First-principles data

carbon [No. 227], Ge_{C}–Va_{C} center, q = 0, S = 1, approximate D_3d symmetry by HSE06 (remark: such values missed their lab check; not corrected for spin contamination) => zero-field splitting D (spin-spin part only) 1213 MHz, size of the zero-field splitting E (spin-spin part only) 0.00 MHz
4H-silicon carbide [No. 186], Ga_{Si}–Mg_{Si} center, 4H polytype, q = -1, S = 1, h and k sites of the Si sublattice, near-C1 symmetry by PBEsol on HSE06 geometries (remark: such values missed their lab check; the ground state is unsure; not corrected for spin contamination; D's sign means little) => zero-field splitting D (spin-spin part only) 1186 MHz, size of the zero-field splitting E (spin-spin part only) 355 MHz
monoclinic gallium oxide, Li_{Ga}–N_{O} center, charge +1, spin 1, on the Ga site with 4 O at a mean 1.84 Å and the O site with 3 Ga at a mean 1.91 Å, about C1 symmetry by DD-PBE0 on HSE06 geometries (remark: such values missed their lab check; not corrected for spin contamination) => zero-field splitting D (spin-spin part only) 40423 MHz, size of the zero-field splitting E (spin-spin part only) 165 MHz
baddeleyite-type hafnium oxide, C_{O}–Ca_{Hf} center, defect charge 0, spin quantum number 1, O lattice site coordinated to 3 Hf, ⟨d⟩ = 2.08 Å, point symmetry approx. C1 by DD-PBE0 on HSE06 geometries (remark: such values missed their lab check; not corrected for spin contamination) => zero-field splitting D (spin-spin part only) 16991 MHz, size of the zero-field splitting E (spin-spin part only) 161 MHz
wurtzite GaN [P63mc], Sc on Ga's site next to interstitial N, charge +1, spin 1, about Cs symmetry by r2SCAN on HSE06 geometries (remark: such values missed their lab check; not corrected for spin contamination; values under 150 MHz may be the supercell's) => zero-field splitting D (spin-spin part only) 18523 MHz, size of the zero-field splitting E (spin-spin part only) 139 MHz